BiIn2Sr2 [Cmmm]
functional: MACE-MPA-0 (machine-learned potential)
remark: doubtful: it relaxed to a cell whose proportions differ from the given one's by over 8%; without LO-TO splitting
highest zone-center phonon: 147 cm-1

IrCuI6 [C2/m]
functional: HSE06+D3(BJ)
density of states within about 0.2 eV of the Fermi level: 0.425 states/eV per atom

Cd3Hf9CN2 [P-3m1], on the lattice of Ti9Cd3CN2
functional: DFT-HSE06
calculated band gap: 0.00 eV

NaLi2Rh3S6 [R-3]
functional: PBEsol+DMFT
largest lasting moment of a d shell in the paramagnet: 0.041 μB
largest instantaneous moment of a d shell: 1.157 μB

YScSe2O6F2 [Pm], +1.6% biaxial strain in the (010) plane
functional: HSE06+BSE
binding energy of the lowest direct exciton: 1.322 eV
energy of the lowest bright exciton: 4.028 eV
refractive index at 589 nm with excitons: 1.898

PtCo2Fe5 [I-4m2]
functional: DFT-r2SCAN
remark: doubtful: the cells may differ in a second way, such as a distortion that only some of them made, so their differences needn't come from the stated change
density of states within about 0.2 eV of the Fermi level: 0.617 states/eV per atom
spin polarisation near the Fermi level: -58.89 %
largest spin moment on one atom: 2.982 μB

Sn6Au3Pd [P3m1], -1.6% biaxial strain in the (0001) plane
functional: r²SCAN+rVV10
remark: doubtful: the average over energy may be far from the value at the Fermi level itself, and can even change the other way
density of states within about 0.2 eV of the Fermi level: 0.403 states/eV per atom

Cs2N3Cl [P4/mbm]
functional: DFT-r2SCAN
remark: doubtful
hole mass (harmonic mean over directions): 2.765 m_e